Computed values

IrO2 in P42/mnm, #136, gallium diffusion via vacancies, substituting for Ir, as a complex with a vacant Ir site by r2SCAN -> Bader charge on Ga at the saddle point 2.01 e, m_Ga at the TS 0 Bohr magnetons, transition-state relaxation volume 0.6 Å3, shortest Ga–O separation in the transition-state geometry 1.90 Å
the reaction WOF4(g) + 2 HCHO(g) → W(s) + CO2(g) + CO(g) + 4 HF(g) by CCSD(T) with measured sublimation enthalpies -> heat of reaction at 298 K (ΔH) 1.07 eV
bare β-Mo2N(001), ordered monolayer of the phosphonic acid C6H7O3P (R-PO(OH)2 → RPO3H* + ½ H2, R = phenyl), 3.69 molecules per nm², 2 per cell by rev-vdW-DF2 (remark: this kind of calculation missed its lab check; r2SCAN+rVV10's magnetism here may be an artefact; such tilts were far too large; protons moved, so the layer isn't quite the equation's product) -> average cant angle of the tails, measured from the surface normal 3 degrees
atomic N adsorbed on β-Si3N4(0001) with 6.0 Cl and 6.0 NH per nm², coverage 0.67 per nm² by r2SCAN+rVV10 (remark: at best metastable, as a reacted form is lower in r2SCAN+rVV10; a bond of the surface opens) -> net Bader charge of the adsorbate -0.90 e, adsorption-induced vacuum level shift 0.16 eV, absolute net spin population of the adsorbate from Hirshfeld analysis 0.55 Bohr magnetons